{"formula": "Na4Sn3F10", "sg": "C2/c", "xc": "DFT-HSE06", "theoretical smallest direct gap [eV]": 4.62, "theoretical E_g (with SOC) [eV]": 4.21, "theoretical direct band gap with SOC [eV]": 4.61}
{"formula": "intermetallic MgPtIn", "sg": "P6̄2m", "xc": "DFT-r2SCAN", "interband part of Im ε(ω) at a photon energy of 0.5 eV": 47, "interband part of Im ε(ω) at a photon energy of 0.75 eV": 34, "interband part of Im ε(ω) at a photon energy of 1 eV": 42, "interband part of Im ε(ω) at a photon energy of 1.25 eV": 47, "interband part of Im ε(ω) at a photon energy of 1.5 eV": 34, "interband part of Im ε(ω) at a photon energy of 2 eV": 16}
{"formula": "lithium scandium chromium oxide Li₄ScCrO₆", "sg": "C2", "xc": "r²SCAN+U", "Cr–O nearest-neighbor distance [Å]": 1.81, "Li–O nearest-neighbor distance [Å]": 2.01, "Sc–O nearest-neighbor distance [Å]": 2.05}
{"formula": "AgAl", "sg": "R-3m", "xc": "DFT-r2SCAN", "spectral reflectance R(λ) at 450 nm [%]": 78, "spectral reflectance R(λ) at 550 nm [%]": 78, "spectral reflectance R(λ) at 633 nm [%]": 79, "spectral reflectance R(λ) at 650 nm [%]": 80}
{"formula": "intermetallic Ti₅Zn", "sg": "P6̄2m", "xc": "DFT-r2SCAN", "resistivity–mean free path product along the worst axis [×10⁻¹⁶ Ω m²]": 58.9, "spin polarisation of the current [%]": -2}
{"formula": "intermetallic Y₃Mg₂Ga", "sg": "P3̄m1", "xc": "DFT-r2SCAN", "V_zz at the Mg nucleus [×10²¹ V/m²]": 0.01, "V_zz at the Ga nucleus [×10²¹ V/m²]": 0.75, "asymmetry parameter of the electric field gradient at Ga": 0.00, "absolute value of the nuclear quadrupole coupling constant of gallium [MHz]": 3.11, "highest ν_NQR(Ga) [MHz]": 1.56}
{"formula": "cesium uranium plutonium oxide CsUPuO₆", "sg": "Imma", "xc": "DFT-r2SCAN", "density-of-states mass of conduction electrons [m0]": 13, "conduction-band effective DOS at 300 K [per cm³]": 1.2e+21, "energy separation to the next conduction band of the same spin [eV]": 0.00, "exchange splitting between the conduction band minima of the two spin channels [eV]": 0.32, "hole effective mass [m0]": 5.6, "valence band DOS mass [m0]": 5.3}
{"formula": "In5Sn4Bi2", "sg": "C2/m", "xc": "DFT-r2SCAN", "density of states at the Fermi energy [per eV per atom]": 0.45}